First-principles data

Within HSE06, the (11-20) surface of LuBiO2 in R-3m (6.8 Å film) (remark: doubtful: it includes the strain energy of another functional's geometry) is found to have a surface energy of 0.94 J/m².
The (110) surface of ZrTi2V2N5 in I4/mmm (4.2 Å film) was studied in vdW-DF-cx (remark: doubtful: it includes the strain energy of another functional's geometry), where its surface energy equals 1.66 J/m².